| crystal | symmetry | system | functional | remark | quadrupole coupling eQVzz/h of ²⁷Al [MHz] | net spin on the atom (in its Voronoi cell) [electrons] |
|---|---|---|---|---|---|---|
| wurtzite AlN | P63mc, no. 186 | germanium-oxygen pair (Ge_Al–O_N), charge -1, spin 1/2, about C1 symmetry, nucleus: Al with 4 N at 1.85 to 1.90 Å, 3.14 Å from the atom with the most spin | r2SCAN on HSE06 geometries | this charge is never the stable one | 3.39 | 0.004 |